Computed values

Task: estimate the MACE-MPA-0 (machine-learned potential) result for the (11-20) face of hexagonal Cr4AuGeC2 (P-6m2) (4.3 Å film).
Answer: surface energy per unit area 2.0 J/m^2